Simulation summary

Zr2TiN (space group P63/mmc) / r²SCAN / lattice constant a 3.203 angstrom / lattice constant c 15.13 angstrom / density 6.035 g cm⁻³ / mean nearest-neighbor separation 2.475 angstrom
LaInS2 (space group Pmma, no. 51) / r²SCAN (remark: without LO-TO splitting) / highest phonon wavenumber at q = 0 (without LO–TO splitting) 217 cm⁻¹
RhAg2 (space group I4/mmm, no. 139) / GGA-PBEsol / lowest zone-center optical phonon frequency (negative if imaginary) 103.4 cm⁻¹
Ca2AuO2Cl (space group R-3m, no. 166) / GGA-PBEsol / isotropic shear modulus μ (Hill approximation) 22.53 GPa / isotropic Young's modulus in the Voigt–Reuss–Hill (VRH) scheme 60.64 GPa / elastic constant C11 101.0 GPa / elastic constant C12 54.18 GPa / elastic constant C13 40.98 GPa
Cs3TeO4F (space group P-43m, no. 215), +1.5% biaxial strain in the (111) plane / r²SCAN / lattice constant a 6.218 angstrom / density 4.211 g cm⁻³ / mean nearest-neighbor separation 2.376 angstrom / min. F–1NN distance 3.072 angstrom / maximum distance from F to its first-shell neighbors 3.146 angstrom / strain perpendicular to the (111) plane -1.208 %
La2Rh (space group P-3m1, no. 164) / PET-OMat-S (machine-learned potential) / lowest zone-center optical phonon frequency (negative if imaginary) 68.66 cm⁻¹
bcc Li / r²SCAN / calculated VBM–CBM gap 0.0 eV; vs measured: band gap 0 eV (bcc, a metal, no gap)
Y3RuAl3Si2 (space group P-62m, no. 189) / r²SCAN / density 4.797 g cm⁻³ / mean nearest-neighbor separation 2.748 angstrom / lattice constant a 6.897 angstrom / lattice constant c 4.242 angstrom / average distance from the Ru site to its 9 nearest neighbors 2.729 angstrom
Fr2AsOCl3F2 (space group Cm, no. 8) / r2SCAN+D3(BJ) (remark: doubtful: it includes the strain energy of another functional's geometry) / ΔE_mix vs. I4mm Fr2AsOF5 and I4mm Fr2AsOCl5 15.20 meV/atom
NaAuPbSe2 (space group P2/c) / OFR2 / calculated smallest direct gap 1.616 eV
Ru, -1.5% uniaxial strain along [11-20] / HSE (remark: without LO-TO splitting) / highest phonon wavenumber at q = 0 (without LO–TO splitting) 263 cm⁻¹
MgCd2ZnSO3 (space group Pm, no. 6), -0.8% uniaxial strain along [010] / HSE / lattice constant a 5.655 angstrom / lattice parameter b 3.564 angstrom / lattice constant c 6.263 angstrom / density 5.192 g cm⁻³ / mean nearest-neighbor separation 2.076 angstrom / min. Mg–1NN distance 1.989 angstrom